First-principles data

| crystal | symmetry | system | theory | remark | result |
|---|---|---|---|---|---|
| cubic InZnNiTi | F4̄3m, No. 216 | (110) face, 4.4 Å thick layer | DFT-PBEsol | - | work function 4.47 eV |
| monoclinic Ag₄AuPd | C2/m, No. 12 | - | DFT-PBEsol | - | computed band gap 0.00 eV |
| hexagonal Ir₂Mg₄GeSi | P6̄m2, No. 187 | - | DFT (LDA) | doubtful: it includes the strain energy of another functional's geometry | formation energy -0.53 eV per atom |
| rhombohedral SnLa₈Sb₃Te₄ | R3̄m, No. 166 | V_La× (next to 3 Sb and 3 Te), 32 atoms/cell | r²SCAN+D3(BJ)-ATM | - | density of states within about 0.4 eV of the Fermi level 0.282 states/eV per atom |